formula  symmetry  system  theory  remark  result  lab value
Ag3Hg2In3Te8  P-4  -  r²SCAN+rVV10  -  degree of elongation of the equilibrium particle shape 1; flatness of the equilibrium crystal shape 1.441; dominant facet family's share of the equilibrium crystal shape (ECS) area 37 %; ⟨γ⟩_Wulff 0.33 J/m2; ΔEf (5 nm particle) -0.188 eV atom⁻¹; ECS sphericity 0.87  -
BaNiO2(010) surface  Cmcm  spin polarization neglected  r²SCAN+U  -  ionization energy 2.13 eV  -
BaCoO2  P3121  -  DFT-HSE06  -  computed VBM–CBM gap 2.61 eV  -
Hf4N5Na  Immm  -  DFT-r2SCAN  -  average volume per atom 11.7 Å³ per atom  -
Ge5Ir3Pr2  Ibam  -  DFT-r2SCAN  -  average volume per atom 18.7 Å³ per atom  -
As4Pd6Sr(11-22) surface  P-6m2  -  DFT-r2SCAN  -  surface energy γ 0.75 J/m2  -
Sr3ZnV12O32  Cm  -  r²SCAN+U  the magnetic order is undecided  largest local moment 0.77 Bohr magnetons; saturation magnetisation μ_0M_s 0.07 T; FM stabilisation energy against the most favourable competing order 0.0 meV per magnetic atom  -
Au13Pt2(11-3) surface  P-1  -  DFT-r2SCAN  -  electron work function 5.27 eV  -
Al2B2Mn3(061) surface  Cmmm  -  DFT-r2SCAN  -  electron work function 4.59 eV  -
MgSc2  Cmcm  -  DFT-PBEsol  -  shear elastic modulus 25 GPa; Young's modulus 64 GPa  -
CaIn4Rh  Pmma  -  DFT-r2SCAN  -  E_form -0.52 eV atom⁻¹  -
Cs6I4Se  R-3c  -  r²SCAN+rVV10  -  magnetization M 0.00 μB/atom  -
La4N3S  R-3m  -  DFT-HSE06  -  calculated density 6.53 g cm⁻³; E_compound − E_competing phases -3 meV atom⁻¹  -
Rb3AgPb4  Pmmn  -  DFT-r2SCAN  -  computed VBM–CBM gap 0.48 eV  -
TaSn2  Fddd  (011) surface  DFT-r2SCAN  -  electron work function 4.20 eV  -
stishovite (O2Si)  -  (110) surface  DFT-r2SCAN  -  surface energy γ 1.43 J/m2  O2Si (amorphous): mean surface energy 0.259 J/m² (296 K, heat of solution)